HSE06+rVV10 on r2SCAN+rVV10 geometries run on one Nb atom on free-standing pristine monolayer 1T-HfS2, where it lands, in a periodic sheet of 48 atoms finished: ε_HOMO relative to E_vac on the atom's side = -5.49 eV, absolute LUMO level on the vacuum scale, atom side = -4.72 eV
HSE06+rVV10 on r2SCAN+rVV10 geometries run on one Nb atom on free-standing monolayer h-BN with a four-atom hole (one B and its three neighbours), where it lands, in a periodic sheet of 68 atoms finished: ε_HOMO relative to E_vac on the atom's side = -4.15 eV, absolute LUMO level on the vacuum scale, atom side = -2.31 eV
r2SCAN+rVV10 run on one K adatom on free-standing monolayer 1H-MoS₂ with a 21.8° pentagon-heptagon tilt boundary containing Mo-Mo bonds, where it lands, in a periodic sheet of 120 atoms (remark: the cell has a second, opposite boundary) finished: ε_HOMO relative to E_vac on the atom's side = -4.95 eV, absolute LUMO level on the vacuum scale, atom side = -4.73 eV
HSE06+rVV10 on r2SCAN+rVV10 geometries run on isolated Pd atom on suspended single-layer h-BN containing a V_B, strained 4% biaxially in tension, where it lands, in a periodic sheet of 71 atoms finished: ε_HOMO relative to E_vac on the atom's side = -5.63 eV, absolute LUMO level on the vacuum scale, atom side = -4.01 eV
r2SCAN+rVV10 run on single Rh atom on freestanding pristine monolayer 1H-WS₂, where it lands, in a periodic sheet of 81 atoms finished: ε_HOMO relative to E_vac on the atom's side = -5.17 eV, absolute LUMO level on the vacuum scale, atom side = -4.80 eV
r2SCAN+rVV10 run on lone gold atom on a free-standing one-layer 1T-HfSe₂ membrane with one missing Se atom in the top face, where it lands from above, in a periodic sheet of 47 atoms (remark: the spin state depends on the k-mesh) finished: ε_HOMO relative to E_vac on the atom's side = -4.96 eV, absolute LUMO level on the vacuum scale, atom side = -4.83 eV
HSE06+rVV10 on r2SCAN+rVV10 geometries run on lone tungsten atom on a free-standing one-layer 1T-HfS₂ membrane with one missing S atom in the top face, where it lands from above, in a periodic sheet of 47 atoms finished: ε_HOMO relative to E_vac on the atom's side = -5.72 eV, absolute LUMO level on the vacuum scale, atom side = -4.52 eV
r2SCAN+rVV10 run on K/h-BN free-standing monolayer with a pentagon-heptagon grain boundary, tilt angle 21.8°, homoelemental N-N bonds (one K atom), where it lands from above, in a periodic sheet of 96 atoms (remark: the cell has a second, opposite boundary) finished: ε_HOMO relative to E_vac on the atom's side = -2.54 eV, absolute LUMO level on the vacuum scale, atom side = -2.27 eV